- GaF3(01-12) at its sixfold site, reaction Ga(Me2amd)* + 2 F* → Ga vacancy + GaF2(Me2amd)(g) (Me2amd = N,N'-dimethylacetamidinate) at a top Ga atom (originally bonded to 6 F), 2.01 nm² cell: r²SCAN+rVV10 (remark: not checked against measurements) desorption energy of the etch product 5.49 eV
- bare β-Ga2O3(010), surface Ga atom (bonded to 4 O; 0.7 Å below the adsorbate-free surface's top heavy atom) beside intact adsorbed MoF6, coverage 0.73 per nm²: r²SCAN on r²SCAN+rVV10 geometries (remark: the surface is metastable, as it has a lower form; partly dissociated, with a bond stretched by over 18%; at best metastable, as a reacted form is lower; a bond of the surface opens) Bader charge of Ga (ground state) 1.84 e, Bader charge of Ga (with the core hole, counting its charge) 2.21 e
- ScF3(100) at its fivefold site, top Sc atom (originally bonded to 5 F) carrying 2 SCH3 (the surface has 2 F fewer), 1.62 nm² cell: r²SCAN+rVV10 (remark: a state may be metastable; includes a rearrangement of the surface) Bader charge of the Sc atom 2.10 e, total Bader charge of the ligands -1.17 e, outward displacement of the Sc atom 0.10 Å, length of the Sc atom's shortest bond to the surface 1.96 Å, number of the Sc atom's remaining bonds to the surface 3
- 4H-SiC, complex formed by a C interstitial and a vanadium substitutional on Si, 4H polytype, charge 0, Cs symmetry, local vibrational mode: the 2nd highest of 3, an asymmetric Si-C-V stretch: r2SCAN (remark: may lie within the host's longitudinal optical band) harmonic wavenumber 1012 cm-1, harmonic wavenumber (¹³C in place of ¹²C at the defect's C) 992 cm-1